First-principles data

1. orthorhombic GeSn₃TeSe₃ in Imma, Imma order with 42% unlike pairs: HSE06 calculated band-gap energy 0.00 eV
2. CaPt2ZnSn in P4/nmm: HSE06 calculated band-gap energy 0.00 eV
3. cubic Li₃BiO₄ in I4̄3m: r²SCAN calculated band-gap energy 1.71 eV
4. Ga4NP2As in P3m1: sX-LDA calculated band-gap energy 0.00 eV
5. orthorhombic MgIn₂AlSn₂ in Ibam: r²SCAN calculated band-gap energy 0.00 eV
6. tetragonal AgCu₂GaSe₄ in I4̄2m: PBEsol+D3(BJ) calculated band-gap energy 0.00 eV
7. Ag4Y3SbO4S4 in I4mm, on the lattice of Ag4Bi3SbO4S4: vdW-DF-cx calculated band-gap energy 1.33 eV
8. orthorhombic Ta₂MoO₈ in Cmm2, +4.5% shear strain between [010] and [001]: PBEsol (remark: doubtful: the cells may differ in a second way, such as a distortion that only some of them made, so their differences needn't come from the stated change) calculated band-gap energy 1.27 eV
9. orthorhombic Pb₂Sn₄ZnCdTe₈ in Fmmm: HSE06 calculated band-gap energy 0.00 eV
10. hexagonal Nb₆NiBi₂ in P6̄2m: r2SCAN+rVV10 calculated band-gap energy 0.00 eV
11. monoclinic Ba₂Au₂Te₂Se in C2/m: sX-LDA calculated band-gap energy 1.23 eV
12. PdSe2 in Pa-3: HSE12 calculated band-gap energy 0.00 eV; vs expt.: PdSe2 (Pbca): band gap = 0.4 eV (thermal gap)
13. tetragonal Sc₄ZrAg in P4/mmm, +1.6% biaxial strain in the (001) plane: PBEsol calculated band-gap energy 0.00 eV
14. MgZrCoRh in P-42m: MS-PBEl calculated band-gap energy 0.00 eV
15. Ba2MgAs2 in Cmc21: PBEsol calculated band-gap energy 0.82 eV
16. CaZnSe2 in I-42d: r²SCAN calculated band-gap energy 2.35 eV
17. tetragonal ordered Cd₀.₂₅Hg₀.₇₅Te in I4̄2m: PBE0 calculated band-gap energy 0.83 eV
18. orthorhombic AgCd₂AlSe₄ in Pmm2: HSE06 calculated band-gap energy 0.60 eV
19. Rb2NaTa3O9 in P-3m1: PBEsol calculated band-gap energy 2.11 eV
20. tetragonal Pt₄Rh in I4/m: PBEsol calculated band-gap energy 0.00 eV
21. tetragonal Pb₅S₂SeTe₂ in I4mm, at 2 GPa: HSE03 calculated band-gap energy 0.56 eV
22. tetragonal SrMgPd₂Hg in I4̄m2: r2SCAN+SOC calculated band-gap energy 0.00 eV
23. tetragonal FrRb₂SbTe₄ in I4̄2m: HSE06 calculated band-gap energy 1.60 eV
24. Nb5WMo4 in P4/mmm: LDA calculated band-gap energy 0.00 eV
25. orthorhombic Mn₃Al₃SiGe₂ in Fmm2: HSE06 calculated band-gap energy 1.92 eV
26. cubic Ca₆In₂O in Fm3̄m, +2% biaxial strain in the (110) plane: PBEsol+D3(BJ) calculated band-gap energy 0.00 eV
27. orthorhombic RbAuSe in Cmcm: HSE06 calculated band-gap energy 2.69 eV
28. monoclinic Ti₂WAl₂ in C2/m, +2.4% biaxial strain in the (001) plane: PBEsol calculated band-gap energy 0.00 eV
29. orthorhombic Ni₂CuSn in Pmmn: PBEsol calculated band-gap energy 0.00 eV
30. tetragonal Nb₃Si₂ in P4/mbm: vdW-DF3-opt1 calculated band-gap energy 0.00 eV
31. tetragonal Ba₂TaO₄ in I4/mmm, +1.6% uniaxial strain along [001], other dimensions held: HSE06 calculated band-gap energy 0.00 eV
32. RuRh2Al3 in P4/mmm, on the lattice of RuRh2Ga3: optPBE-vdW calculated band-gap energy 0.00 eV